Nb2TaVN4 [P3m1], P3m1-type order, 14% pairs of dissimilar atoms by LAK (remark: doubtful: it includes the strain energy of another functional's geometry) => energy relative to the P3m1 order with 9% unlike pairs 0.286 meV/atom
TiV2MoN4 [P3m1], P3m1 order with 4% unlike pairs by DFT (PBE) (remark: doubtful: it includes the strain energy of another functional's geometry) => energy relative to the P3m1 order with 9% unlike pairs 5.510 meV/atom